First-principles data

| Crystal | Case | Theory | Remark | Result |
|---|---|---|---|---|
| Al-terminated NiAl(100) with one Al atom in the surface plane replaced by Sn | - | RPBE on rescaled rev-vdW-DF2 geometries | the same calculation in rev-vdW-DF2 missed its lab check on pure metals | impurity segregation energy, E(this site) − E(same site type 5.7 Å deep) -1.95 eV |
| one tantalum atom incorporated on the silicon sublattice of ScSi at 0.4 Å below the scandium-terminated (010) face | axes c < a < b | rev-vdW-DF2 | this method missed its lab check on pure metals; reference state: run without spin, though it may be magnetic | impurity segregation energy, E(this site) − E(same site type 5.4 Å deep) -0.25 eV |